First-principles data

r²SCAN run on ZnPdIrHf [No. 119] finished: formation energy = -0.77 eV/atom
r²SCAN run on V₂NaK₃O₇ [No. 12] finished: formation energy = -2.47 eV/atom
r²SCAN run on PtY₈ [No. 189] finished: formation energy = -0.30 eV/atom
r2SCAN+rVV10 run on C₁₀H₉IO₂S [No. 2] finished: formation energy = -0.11 eV/atom